DFT results

compound  symmetry  method  aggregate shear-wave velocity VS [km/s]  elastic Debye temperature θD [K]
NaAgIn2Se3Te  P1  DFT (PBEsol)  1.387  149.6
ScCN2F  Cmcm  DFT (PBEsol)  3.662  555.4
Sr3SSe2  Immm, no. 71  DFT (PBEsol)  2.661  286.4
CaGa2Se4  Cccm, no. 66  DFT (PBEsol)  2.144  244.2
MnAg3S4  I-42m  DFT (r2SCAN)  1.355  164.6
LaYV2O8  I-4m2, no. 119  PET-OMAD-S (machine-learned potential)  3.124  430.5
Mg6S5Te  Cm  DFT (PBEsol)  2.583  299.5
CaGa2S3Se  P1, no. 1  hybrid DFT (HSE06)  2.013  228.8
TaTiMo10  C2/m, no. 12  MACE-MPA-0 (machine-learned potential)  3.219  427.5
InAl2NAs2  Cm, no. 8  DFT (PBEsol)  2.898  359.8
GeSi4C5  R3m, no. 160  DFT (PBEsol)  6.830  1018
Cu2CdSiSe2Te2  C2, no. 5  HISS  2.159  245.3